Compound	Case	Theory	Remark	Result
Si(111):H (1 H per topmost Si)	ordered monolayer of the alkene C13H27N (Si-H* + R-CH=CH2 → Si-CH2CH2R*, R = 11-aminoundecyl)	r²SCAN+rVV10 on rev-vdW-DF2 geometries	not checked against measurements; a small difference, which magnifies errors	ΔE per added molecule (3.13 → 3.91 molecules/nm², ΔE < 0 favorable) -3.1 eV; ΔE per added molecule (3.91 → 5.21 molecules/nm², ΔE < 0 favorable) -0.3 eV
uncoated rutile-phase GeO₂(110)	ordered monolayer of the phosphonic acid C8H19O3P (R-PO(OH)2 → RPO3H* + H*, R = octyl, H* on a surface anion)	optB88-vdW on rev-vdW-DF2 geometries	not checked against measurements; sensitive to the slab's thickness; a small difference, which magnifies errors; at one density or more, a proton has passed between the heads, so the equation gives their average form	ΔE per added molecule (2.80 → 3.74 molecules/nm², ΔE < 0 favorable) -2.2 eV
HfO₂(001) (monoclinic), hydroxylated, 7.6 bridging OH·nm⁻²	ordered monolayer of the silanetriol C10H7F17O3Si (O-H* + R-Si(OH)3 → O-Si(OH)2R* + H2O, R = 1H,1H,2H,2H-perfluorodecyl)	BEEF-vdW on rev-vdW-DF2 geometries	not checked against measurements; the silanes aren't cross-linked; a small difference, which magnifies errors	ΔE per added molecule (2.53 → 3.79 molecules/nm², ΔE < 0 favorable) -1.6 eV
clean Cu(100) single-crystal surface	ordered monolayer of the carboxylic acid C12H25NO2 (R-COOH → RCOO* + ½ H2, R = 11-aminoundecyl)	BEEF-vdW on rev-vdW-DF2 geometries	not checked against measurements; a small difference, which magnifies errors	ΔE per added molecule (3.94 → 4.51 molecules/nm², ΔE < 0 favorable) -3.0 eV; ΔE per added molecule (4.51 → 5.26 molecules/nm², ΔE < 0 favorable) 0.1 eV
clean Au(111) single-crystal surface	ordered monolayer of the amine C4H11N (R-NH2 → RNH2*, R = butyl)	BEEF-vdW on rev-vdW-DF2 geometries	not checked against measurements; without the herringbone reconstruction; a small difference, which magnifies errors; at one density or more, not every molecule is bonded to the surface	ΔE per added molecule (3.92 → 4.58 molecules/nm², ΔE < 0 favorable) 0.3 eV; ΔE per added molecule (4.58 → 5.49 molecules/nm², ΔE < 0 favorable) -1.2 eV
bare tetragonal SrTiO3(001), SrO-ended	ordered monolayer of the carboxylic acid C5H10O2 (R-COOH → RCOO* + H*, R = butyl, H* on a surface anion)	r²SCAN+rVV10 on rev-vdW-DF2 geometries	not checked against measurements; a small difference, which magnifies errors	ΔE per added molecule (3.30 → 4.95 molecules/nm², ΔE < 0 favorable) -1.8 eV
bare Ni(111)	ordered monolayer of the phosphonic acid C7H9O3P (R-PO(OH)2 → RPO3H* + ½ H2, R = benzyl)	rev-vdW-DF2	not checked against measurements; a small difference, which magnifies errors	ΔE per added molecule (3.21 → 3.85 molecules/nm², ΔE < 0 favorable) -1.6 eV; ΔE per added molecule (3.85 → 4.81 molecules/nm², ΔE < 0 favorable) -1.3 eV
clean Pt(111) single-crystal surface	ordered monolayer of the carboxylic acid C7H6O2 (R-COOH → RCOO* + ½ H2, R = phenyl)	optB88-vdW on rev-vdW-DF2 geometries	not checked against measurements; a small difference, which magnifies errors	ΔE per added molecule (3.75 → 4.28 molecules/nm², ΔE < 0 favorable) -1.4 eV; ΔE per added molecule (4.28 → 5.00 molecules/nm², ΔE < 0 favorable) -1.3 eV